{"formula": "RuSmAsO", "sg": "#129", "xc": "DFT (r2SCAN)", "mean Bader charge on samarium atoms [e]": 2.07, "mean Bader charge on ruthenium atoms [e]": -0.23, "mean Bader charge on arsenic atoms [e]": -0.45, "mean Bader charge on oxygen atoms [e]": -1.39}
{"formula": "Pt₂MoTi", "sg": "#123", "xc": "DFT (r2SCAN)", "mean Bader charge on titanium atoms [e]": 1.47, "mean Bader charge on molybdenum atoms [e]": 0.58, "mean Bader charge on platinum atoms [e]": -1.02}
{"formula": "MoUB₄", "sg": "#65", "xc": "DFT (r2SCAN)", "mean Bader charge on uranium atoms [e]": 1.63, "mean Bader charge on molybdenum atoms [e]": 0.72, "mean Bader charge on boron atoms [e]": -0.59}
{"formula": "Cu₉Mn₃Sm₂P₇", "sg": "#174", "xc": "DFT (r2SCAN)", "mean Bader charge on samarium atoms [e]": 1.64, "mean Bader charge on manganese atoms [e]": 0.99, "mean Bader charge on copper atoms [e]": 0.18, "mean Bader charge on phosphorus atoms [e]": -1.12}
{"formula": "Sc₂Ag₅F₁₂", "sg": "#12", "xc": "DFT (r2SCAN)", "mean Bader charge on silver atoms [e]": 0.88, "mean Bader charge on scandium atoms [e]": 2.26, "mean Bader charge on fluorine atoms [e]": -0.74}
{"formula": "Co₁₅Fe₂Zr₂", "sg": "#166", "xc": "DFT (r2SCAN)", "mean Bader charge on zirconium atoms [e]": 1.69, "mean Bader charge on iron atoms [e]": 0.25, "mean Bader charge on cobalt atoms [e]": -0.26}
{"formula": "RuFeNb₂As₂", "sg": "#6", "xc": "DFT (r2SCAN)", "mean Bader charge on niobium atoms [e]": 1.27, "mean Bader charge on iron atoms [e]": -0.42, "mean Bader charge on ruthenium atoms [e]": -0.77, "mean Bader charge on arsenic atoms [e]": -0.67}
{"formula": "ZnTeO₄", "sg": "#13", "xc": "DFT (r2SCAN)", "mean Bader charge on zinc atoms [e]": 1.46, "mean Bader charge on tellurium atoms [e]": 3.40, "mean Bader charge on oxygen atoms [e]": -1.21}
{"formula": "C10H12Br6N4O", "sg": "Fdd2", "xc": "r2SCAN+rVV10", "mean Bader charge on carbon atoms [e]": 0.31, "mean Bader charge on hydrogen atoms [e]": 0.39, "mean Bader charge on oxygen atoms [e]": -1.24, "mean Bader charge on nitrogen atoms [e]": -1.25, "mean Bader charge on bromine atoms [e]": -0.26}
{"formula": "GaAuSr₂N", "sg": "#11", "xc": "DFT (r2SCAN)", "mean Bader charge on strontium atoms [e]": 1.42, "mean Bader charge on gold atoms [e]": -1.42, "mean Bader charge on gallium atoms [e]": 0.39, "mean Bader charge on nitrogen atoms [e]": -1.80}
{"formula": "La6Al7", "sg": "R-3m", "xc": "DFT (r2SCAN)", "mean Bader charge on lanthanum atoms [e]": 0.74, "mean Bader charge on aluminum atoms [e]": -0.63}
{"formula": "Rb3Cu3P2", "sg": "R-3m", "xc": "r2SCAN+rVV10", "mean Bader charge on rubidium atoms [e]": 0.74, "mean Bader charge on copper atoms [e]": 0.00, "mean Bader charge on phosphorus atoms [e]": -1.11}
{"formula": "AuSb2", "sg": "P-3m1", "xc": "r2SCAN+rVV10", "mean Bader charge on gold atoms [e]": -0.65, "mean Bader charge on antimony atoms [e]": 0.33}
{"formula": "Ti3V4Mo2", "sg": "C2/m", "xc": "DFT (r2SCAN)", "mean Bader charge on titanium atoms [e]": 0.89, "mean Bader charge on vanadium atoms [e]": 0.01, "mean Bader charge on molybdenum atoms [e]": -1.36}
{"formula": "Y4MgSe5", "sg": "I4/m", "xc": "DFT (r2SCAN)", "mean Bader charge on yttrium atoms [e]": 1.68, "mean Bader charge on magnesium atoms [e]": 1.68, "mean Bader charge on selenium atoms [e]": -1.68}
{"formula": "Mn₃Li₂SbO₈", "sg": "#2", "xc": "r2SCAN+U", "mean Bader charge on lithium atoms [e]": 0.91, "mean Bader charge on manganese atoms [e]": 1.82, "mean Bader charge on antimony atoms [e]": 3.01, "mean Bader charge on oxygen atoms [e]": -1.28}
{"formula": "NiMg₄", "sg": "#72", "xc": "DFT (r2SCAN)", "mean Bader charge on magnesium atoms [e]": 0.87, "mean Bader charge on nickel atoms [e]": -3.49}
{"formula": "Ga₄PdNiEu₂", "sg": "#38", "xc": "DFT (r2SCAN)", "mean Bader charge on europium atoms [e]": 1.28, "mean Bader charge on nickel atoms [e]": -0.74, "mean Bader charge on palladium atoms [e]": -1.07, "mean Bader charge on gallium atoms [e]": -0.19}
{"formula": "LaScPt2Zn2", "sg": "P-3m1", "xc": "DFT (r2SCAN)", "mean Bader charge on lanthanum atoms [e]": 1.60, "mean Bader charge on scandium atoms [e]": 1.62, "mean Bader charge on platinum atoms [e]": -1.64, "mean Bader charge on zinc atoms [e]": 0.02}
{"formula": "TiTeS", "sg": "#11", "xc": "r2SCAN+rVV10", "mean Bader charge on titanium atoms [e]": 1.66, "mean Bader charge on tellurium atoms [e]": -0.65, "mean Bader charge on sulfur atoms [e]": -1.01}
{"formula": "Cd₂AgCs₃F₉", "sg": "#164", "xc": "DFT (r2SCAN)", "mean Bader charge on cesium atoms [e]": 0.92, "mean Bader charge on silver atoms [e]": 1.21, "mean Bader charge on cadmium atoms [e]": 1.50, "mean Bader charge on fluorine atoms [e]": -0.77}
{"formula": "CsGdC₂O₆", "sg": "#2", "xc": "DFT (r2SCAN)", "mean Bader charge on cesium atoms [e]": 0.90, "mean Bader charge on gadolinium atoms [e]": 2.29, "mean Bader charge on carbon atoms [e]": 2.35, "mean Bader charge on oxygen atoms [e]": -1.31}
{"formula": "double perovskite RuEuSr₂O₆", "xc": "DFT (r2SCAN)", "mean Bader charge on strontium atoms [e]": 1.62, "mean Bader charge on europium atoms [e]": 2.02, "mean Bader charge on ruthenium atoms [e]": 2.14, "mean Bader charge on oxygen atoms [e]": -1.23}
{"formula": "C₈H₁₁Cl₃CuN₄O₃", "sg": "#2", "xc": "r2SCAN+rVV10", "mean Bader charge on copper atoms [e]": 1.03, "mean Bader charge on carbon atoms [e]": 0.77, "mean Bader charge on oxygen atoms [e]": -1.24, "mean Bader charge on nitrogen atoms [e]": -1.31, "mean Bader charge on hydrogen atoms [e]": 0.34, "mean Bader charge on chlorine atoms [e]": -0.65}
{"formula": "RuCoSr₄O₈", "sg": "#65", "xc": "r2SCAN+U", "mean Bader charge on strontium atoms [e]": 1.60, "mean Bader charge on cobalt atoms [e]": 1.74, "mean Bader charge on ruthenium atoms [e]": 2.07, "mean Bader charge on oxygen atoms [e]": -1.28}
{"formula": "Cu2Cr2O7", "sg": "Fdd2", "xc": "r2SCAN+U", "mean Bader charge on copper atoms [e]": 1.25, "mean Bader charge on chromium atoms [e]": 2.14, "mean Bader charge on oxygen atoms [e]": -0.97}
{"formula": "Mn₄P₃", "sg": "#12", "xc": "DFT (r2SCAN)", "mean Bader charge on manganese atoms [e]": 0.81, "mean Bader charge on phosphorus atoms [e]": -1.08}
{"formula": "Al₃AuLa₃Ge₂", "sg": "#189", "xc": "DFT (r2SCAN)", "mean Bader charge on lanthanum atoms [e]": 1.36, "mean Bader charge on gold atoms [e]": -2.53, "mean Bader charge on aluminum atoms [e]": 0.54, "mean Bader charge on germanium atoms [e]": -1.59}
{"formula": "Mo₅W₆Sc", "sg": "#71", "xc": "DFT (r2SCAN)", "mean Bader charge on scandium atoms [e]": 1.34, "mean Bader charge on tungsten atoms [e]": -0.23, "mean Bader charge on molybdenum atoms [e]": 0.01}
{"formula": "Mn3FeP4", "sg": "Pm", "xc": "DFT (r2SCAN)", "mean Bader charge on manganese atoms [e]": 0.69, "mean Bader charge on iron atoms [e]": 0.45, "mean Bader charge on phosphorus atoms [e]": -0.63}
{"formula": "CaLaPd5P2", "sg": "P4/mmm", "xc": "DFT (r2SCAN)", "mean Bader charge on calcium atoms [e]": 1.35, "mean Bader charge on lanthanum atoms [e]": 1.67, "mean Bader charge on palladium atoms [e]": -0.43, "mean Bader charge on phosphorus atoms [e]": -0.44}
{"formula": "Cu₈BaP₄", "sg": "#87", "xc": "DFT (r2SCAN)", "mean Bader charge on barium atoms [e]": 1.39, "mean Bader charge on copper atoms [e]": 0.23, "mean Bader charge on phosphorus atoms [e]": -0.81}